hexagonal Sn3PdLa3Ge2 [P-62m], (10-10) surface, thickness t = 6.6 Å / HSE / DOS within ~0.2 eV of EF 0.471 states/eV per atom
WPt2, (010) film, about 8 Å thick, with Pd for the outermost Pt / HSE / E_vac − EF 4.8 eV
tetragonal Ni4Co [I4/m], (001) surface, thickness t = 3.5 Å / BLYP (remark: doubtful: it includes the strain energy of another functional's geometry) / surface energy per unit area 1.6 J m-2
Ba2Pd3AuSn4 [P-4m2], neutral Au-on-Pd antisite (4-fold site), 30-atom cell, from the pure elements / GGA-PBEsol / formation energy E_f 0.2 eV